First-principles data

Crystal, Case, Theory, Remark, ⁶⁷Zn C_Q [MHz]
a-InGaZnO₄ cooled at a rate of 270 × 10¹² K/s, "Zn atom (bonded to 3 O; to 4 O without the defect; 1.83 Å from the defect) at an O vacancy (charge 0; the missing O was bonded to 1 In, 1 Ga and 2 Zn; nearest metals Zn at 1.8 Å, Ga at 1.9 Å, In at 2.0 Å, Zn at 2.5 Å and Zn at 3.7 Å)", HSE06 on r²SCAN geometries, such values missed their lab check; a learned potential made the glass, -19.9
"amorphous mixed oxide of indium, gallium and zinc in the atomic proportions 2:1:3", "Zn atom (bonded to 4 O; 3.52 Å from the defect) at interstitial H (charge -1; as H on metal; nearest metals Ga at 1.6 Å, Ga at 2.0 Å, Zn at 2.6 Å, Zn at 3.1 Å and In at 3.3 Å)", HSE06 on r²SCAN geometries, such values missed their lab check; a learned potential made the glass; usually not the lowest form at this charge, -23.9
amorphous In-Ga-Zn oxide (In:Ga:Zn = 1:3:6), "Zn atom (bonded to 4 O; 3.37 Å from the defect) at interstitial H (charge -1; as H on metal; nearest metals Ga at 1.6 Å, Zn at 1.9 Å, Zn at 2.6 Å, Ga at 2.7 Å and Ga at 3.1 Å)", LAK on r²SCAN geometries, such values missed their lab check; a learned potential made the glass; usually not the lowest form at this charge, 36.6